{"formula": "regular O atom (as a self-trapping site) near the interface of amorphous HfO2 on amorphous In3GaZn2O8", "case": "5.3 Å into the amorphous HfO2 from interface 2, at a site bonded to 2 Hf, Fermi level at the VBM of amorphous In3GaZn2O8", "xc": "DFT-r2SCAN", "remark": "one site in one model; the carrier is trapped on other atoms nearby; not checked against measurements", "formation energy of the +1 charge state from the as-built neutral site [eV]": 0.04}
{"formula": "regular Ga atom (as a self-trapping site) near the interface of amorphous SiO2 on amorphous InGaZnO4 (model 2)", "case": "4.2 Å into the amorphous InGaZnO4 from interface 1, at a site bonded to 4 O, Fermi level at the VBM of amorphous InGaZnO4", "xc": "DFT-HSE06", "remark": "one site in one model; not checked against measurements", "formation energy of the 0 charge state from the as-built neutral site [eV]": 0.00}